Calculated properties

Formula  Case  Method  Remark  Result
(101)-oriented alpha-cristobalite SiO₂ with 4.9 Q3 Si-OH surface sites per nm²  band of the rock of SiH3 bonded to O (2 modes per cell) at the reacting site after the step O-H* + SiH3(NiPr2) → O-SiH3* + HNiPr2, 1.6 nm² supercell  rev-vdW-DF2  not checked against measurements; another conformer than in r2SCAN+rVV10; the product may have lower forms; less sure, as it couples to atoms that were held  IR intensity per cell with the field normal to the surface 0.4 km/mol
amorphous InGaZnO₄ with a surface OH density of 6.9 nm⁻²  band of the antisymmetric W-O stretch of O bonded to Ga and W (mixed with the Ga-O stretch of O bonded to Ga and W; one mode per cell) at the reacting site after the step O-H* + O-WF5* → (O)2WF4* + HF (earlier: WF6 binds at O-H and loses F as HF), 1.2 nm² supercell  GGA-PBEsol  not checked against measurements; one small patch, and a learned potential made the glass; the product may have lower forms; rough, from few k-points  I_IR per cell (in-plane, x + y) 510 km/mol